Within r2SCAN+rVV10, the band of the symmetric C-H stretch of CH3 bonded to C (one mode per cell) at the reacting site after the step EtSH → SEt* + H* (EtSH dissociates at a bond to H) on bare W(110) surface (simulation cell of 1.1 nm²) (remark: not checked against measurements; the product may have lower forms) is found to have a surface-normal component of the infrared intensity per cell of 4.2 km/mol.
Within DFT (r2SCAN), the Bi_Si-Te_Si associate in diamond cubic silicon (net spin moment: 1 μB for charge +2, 0 μB for charge +1) (remark: one charge is never the lowest (negative U); it has rearranged away from the named sites; the pair isn't bound at some charges; one charge would lose its carrier to a band; such barriers missed their lab check, and real ones can be far lower) is found to have a hole capture barrier Eb (classical, CCD, initial charge state q = +1) of 0.17 eV.
one adsorbed Y atom on the bare (100) surface of MgO was studied in transition-state theory on PBEsol with r2SCAN+rVV10's prefactor (remark: the same calculation in r2SCAN+rVV10 missed its lab check on barriers; the program warned about an electronic state), where its single-path hopping rate in the most favourable direction at 25 °C equals 1.4 s⁻¹, its single-path hopping rate in the most favourable direction at 100 °C equals 370 s⁻¹, its single-path hopping rate in the most favourable direction at 250 °C equals 210000 s⁻¹ and its single-path hopping rate in the most favourable direction at 400 °C equals 7.3e+06 s⁻¹.
An O atom (bonded to 3 In and 1 Ga; 3.01 Å from the defect) at an O vacancy (charge 0; the missing O was bonded to 2 In and 2 Ga; nearest metals Ga at 1.7 Å, In at 2.3 Å, Ga at 2.4 Å, In at 2.5 Å and Ga at 3.5 Å) in amorphous In-Ga-O with In:Ga = 3:1 was studied in DFT (r2SCAN) (remark: such values missed their lab check; a learned potential made the glass; the structure isn't a minimum in HSE06; it may ionize in a larger cell), where its oxygen-17 quadrupolar coupling C_Q equals -3.84 MHz and its quadrupolar asymmetry equals 0.45.